compound  space group  system  method  remark  result
CdFe2Al2O7 (cadmium iron aluminum oxide)  C2/c, No. 15  -  PBE+U  -  atomic volume 13.5 Å³/atom
Ta2SiN  P4/mmm, No. 123  -  PET-OMat-S (machine-learned potential)  -  Hill shear modulus 76.25 GPa; E_VRH 206.5 GPa; second-order elastic constant C11 336.5 GPa; second-order elastic constant C12 272.2 GPa; second-order elastic constant C13 114.2 GPa; second-order elastic constant C33 449.9 GPa
RuCo2NiSi8 (ruthenium cobalt nickel silicide)  Pmmm, No. 47  -  r2SCAN+rVV10  -  formation energy from the elements -0.39 eV atom⁻¹
YAlS3 (yttrium aluminum sulfide)  R-3c, No. 167  -  DFT-PBE  -  formation energy from the elements -1.44 eV atom⁻¹
Cs2MnV4O13 (cesium manganese vanadium oxide)  I4mm, No. 107  -  PBE+U  -  magnetization M 0.15 μ_B/atom
D019 lanthanum trialuminide  -  -  PET-MAD-S 1.6 (machine-learned potential)  -  atomic volume 22.5 Å³/atom
MgCd2ZnSe4 (magnesium cadmium zinc selenide)  Amm2, No. 38  -2.4% axial strain in the [100] direction  DFT-PBEsol  -  lowest optical phonon frequency at Γ (imaginary shown as negative) 32.84 1/cm
ordered W0.875Mo0.125  C2/m, No. 12  -  SevenNet-0 (machine-learned potential)  -  formation energy from the elements -0.02 eV atom⁻¹
AlTaO4  C2/m  -0.75% uniaxial strain along [010]  DFT-PBEsol  doubtful  average electron effective mass 1.22 m_0
TiMoAl6 intermetallic  P4/mmm, No. 123  -  DFT-PBEsol  -  lattice parameter along the a axis 3.790 Å; cell length c 8.426 Å; crystallographic density Dx 4.194 g/cc; average nearest-neighbor distance 2.680 Å; minimum first-shell distance around Mo 2.680 Å; first-shell Mo bond distance (max.) 2.841 Å
TiGeO4  R-3m, No. 166  keeping the SnGeO4 lattice  SCAN  -  theoretical band gap Eg 3.92 eV
MgCd3S2Se2  Cm, No. 8  (001) in-plane biaxial strain of -3%, no out-of-plane cell relaxation  WC  -  theoretical band gap Eg 1.04 eV